First-principles data

rev-vdW-DF2 run on NiCuIn4 in P4/mmm, on the lattice of NiAgIn4 finished: computed band gap Eg = 0.00 eV
r2SCANh run on Cd2ZnS3 in P63mc, #186 finished: computed band gap Eg = 2.37 eV
PBEsol+DMFT run on Mg2TiO4 in P-3m1 finished: computed band gap Eg = 5.56 eV
evGW0@PBEsol run on SbTeCl in C2/m finished: computed band gap Eg = 0.92 eV